First-principles data

Within DD-PBE0 on HSE06 geometries, Ge_Zr-F_i in monoclinic zirconium oxide (charge 0, spin 1/2, about C1 symmetry, nucleus: Zr with 8 O at 2.05 to 2.38 Å, 2.23 Å from the atom with the most spin) (remark: a lower, rearranged state exists) is found to have an e²qQ/h (⁹¹Zr) of 26.7 MHz and an integrated spin magnetization in the atom's Voronoi volume of -0.014 electrons.
C on O's site next to C on O's site in HfZrO4 in Pc (polar orthorhombic phase, Hf and Zr in alternate (001) planes, charge +1, spin 1/2, on the O site with 2 Hf and 2 Zr at a mean 2.19 Å and the O site with 2 Hf and 2 Zr at a mean 2.19 Å, about C1 symmetry, nucleus: Zr with 6 O at 1.97 to 2.43 Å and 2 C at 2.28 to 2.32 Å, 2.28 Å from the atom with the most spin) was studied in r²SCAN on HSE06 geometries (remark: not checked against measurements; this charge is never the stable one), where its e²qQ/h (⁹¹Zr) equals 69.2 MHz.